First-principles data

At the r²SCAN level, a (010) slab of titanium vanadium silicide (Ti2VSi3) (Amm2, No. 38) (9.3 Å thick film) shows a density of states within about 0.2 eV of the Fermi level of 0.692 states/eV per atom.
According to r2SCAN+rVV10, a N substitutional on O (4-fold site) in Ba3Fe2O5Br2 (I213, No. 199) (sublattice concentration 1/10) (remark: not the ground state) has a calculated widest gap near the Fermi level of 1.093 eV and a calculated gap between filled and empty levels of 1.093 eV.
According to HSE, a Hg substitutional on Na (site 3 of 3) in sodium indium chloride (Na3InCl6) (R3, No. 146) (sublattice concentration 1/9) has a substitution energy of 3.75 eV.
At the HSE level, a Na substitutional on Al in magnesium aluminum oxide (Cmcm, No. 63) (12.5% Na substitution) shows a calculated widest gap near the Fermi level of 4.979 eV, a calculated gap between filled and empty levels of 1.448 eV, a net spin moment of the cell of 2 μB and a largest spin moment on one atom of 0.652 μB.
At the r²SCAN level, magnesium copper indium telluride (MgCuInTe3) (Cm, No. 8) shows a formation energy of -0.58 eV per atom.
At the r²SCAN level, strontium hafnium carbide (SrHf7C8) (P4/mmm, No. 123) (far configuration) shows a density of states within about 0.4 eV of the Fermi level of 0.272 states/eV per atom.
At the HSE level, an As substitutional on Se (3-fold site) in Bi2Se3O10 (C2/c, No. 15) (sublattice concentration 1/6) shows a substitution energy of -0.17 eV.
According to PBE0-1/3, the neutral Zn self-interstitial in Zn4S3Te (Amm2, No. 38) (32-atom supercell) has a calculated widest gap near the Fermi level of 2.455 eV and a calculated gap between filled and empty levels of 2.455 eV.
According to PBEsol+DMFT, intermetallic Cr12FeRu2 (I4/m, No. 87) has a largest lasting moment of a d shell in the paramagnet of 1.011 μB, a largest instantaneous moment of a d shell of 2.034 μB and a mass enhancement of the quasiparticles of 1.449.
At the GGA-PBEsol level, a Fe substitutional on W in zirconium tungsten carbide (Zr2W2C3) (R-3m, No. 166) (sublattice concentration 1/8) shows a density of states within about 0.4 eV of the Fermi level of 0.346 states/eV per atom, a spin polarisation near the Fermi level of -3.07 %, a net spin moment of the cell of 1.711 μB and a largest spin moment on one atom of 1.453 μB.
At the HSE level, potassium sodium gallium telluride (KNa2Ga3Te6) (C2/m, No. 12) (remark: doubtful: it includes the strain energy of another functional's geometry) shows an energy of mixing from NaGaTe2 and KGaTe2 in the R-3m structure of 6.026 meV/atom.
According to r²SCAN, an As substitutional on Si in calcium iridium silicide (Ca2Ir3Si) (R-3m, No. 166) (sublattice concentration 1/4) has a lattice constant a of 5.492 Å, a lattice constant c of 11.94 Å, a mean distance from the doped site to its 6 nearest neighbours of 2.617 Å and a change in volume per atom of 0.797 %.
At the optPBE-vdW level, Y3Sc3RhPbSi (P-6, No. 174) shows a volume of 24.1 Å³ per atom.
At the r2SCAN+D3(BJ) level, a (100) slab of barium strontium rhodium oxide (BaSrRhO3) (C2/m, No. 12) (6.5 Å thick film) shows a calculated band gap of 0.00 eV.
According to r²SCAN, La6CO5(010) (C2/m, No. 12) (10.9 Å thick film) has a work function of 2.72 eV.
At the r²SCAN level, the (010) surface of Ca2YAu3 (Cmmm) (22.8 Å film) shows a surface energy of 0.71 J/m².
According to HSE06+D3(BJ), a neutral H vacancy (site 1 of 3) in Be2H3BO5 (P1, No. 1) (33-atom supercell, referenced to the pure elements) (remark: doubtful: it includes the strain energy of another functional's geometry) has a formation energy of 3.64 eV.
According to r²SCAN, a (11-20) slab of tin mercury sulfide (SnHgS2) (P-3m1, No. 164) (9.1 Å thick film) has a mean distance to the nearest neighbour of 2.657 Å, a distance between the film's outermost nuclei of 7.779 Å and a shortest distance between two atoms of 2.356 Å.
According to HSE, a (110) slab of titanium aluminum antimonide (Ti4AlSb) (~10 Å thick, indexed on the ordered crystal's axes, outermost Ti replaced by Ta) has a calculated band gap of 0.00 eV.
According to PET-MAD-S 1.6+D3(BJ) (machine-learned potential), Cu4Hg2Si2Te7S (P1, No. 1) has a bulk modulus of 53 GPa.
At the r²SCAN level, the (10-10) surface of Tl2ZrF6 (P-3m1) (21.0 Å film) shows an electron affinity of 1.90 eV.
According to SOGGA, a Mn substitutional on Cr in intermetallic Ta2CrFe3 (R-3m, No. 166) (sublattice concentration 1/4) has a density of states within about 0.4 eV of the Fermi level of 1.306 states/eV per atom, a spin polarisation near the Fermi level of -9.27 %, a net spin moment of the cell of 4.399 μB and a largest spin moment on one atom of 0.505 μB.
At the r²SCAN level, intermetallic WCo8(001) (I4/mmm, No. 139) (5.2 Å thick film) shows a net magnetic moment of 1.37 μB per atom.
At the r²SCAN level, Mn substituting for Sn in ilmenite-type ZnSnO3 (R-3) (1 in 8) shows a substitution energy of -0.58 eV.